Computed values

formula	case	method	remark	isotropic ¹⁷O hyperfine coupling a [MHz]	axial ¹⁷O hyperfine coupling b (A∥ = a + 2b) [MHz]	quadrupole coupling eQVzz/h of ¹⁷O [MHz]	net spin on the atom (in its Voronoi cell) [electrons]
monoclinic hafnium(IV) oxide	(N(O)–N(O)) defect complex, charge -1, spin 1/2, on the O site with 4 Hf at a mean 2.20 Å and the O site with 4 Hf at a mean 2.20 Å, about Ci symmetry, nucleus: O with 3 Hf at 2.04 to 2.12 Å, 4.29 Å from the atom with the most spin, mean of 2 alike	PBEsol on HSE06 geometries	this charge is never the stable one	-2.16	-0.98	-0.69	0.006
alpha-quartz silicon(IV) oxide	Al(Si), charge 0, spin 1/2, about C1 symmetry, nucleus: O with 1 Si at 1.59 Å and 1 Al at 1.69 Å, 2.76 Å from the atom with the most spin	PBEsol on HSE06 geometries	HSE06, which gave the structure, may spread the hole too far	-2.31	-14.4	-2.97	0.094